Calculated properties

rock-salt TaC [Fm-3m], -2.4% biaxial strain in the (111) plane
functional: DFT-PBEsol
N(E) within ~0.2 eV of EF: 0.295 states/eV per atom
mean magnitude of the group velocity on the Fermi surface: 9.901 10⁵ m/s
total energy per atom referenced to zero strain: 27.35 meV atom⁻¹
avg. in-plane stress (+ = tension): -17.21 GPa

rhombohedral Zr2IrRu3 [R-3m], +0.75% equibiaxial strain in (0001)
functional: DFT-HSE06
remark: doubtful: the average over energy may be far from the value at the Fermi level itself, and can even change the other way
N(E) within ~0.2 eV of EF: 0.613 states/eV per atom

orthorhombic Cu2CdSnSe4 [Pmm2]
functional: WC
N(E) within ~0.2 eV of EF: 0.098 states/eV per atom

cubic PdAl2 [Fm-3m], 16 GPa
functional: DFT-PBEsol
N(E) within ~0.2 eV of EF: 0.359 states/eV per atom
mean magnitude of the group velocity on the Fermi surface: 10.89 10⁵ m/s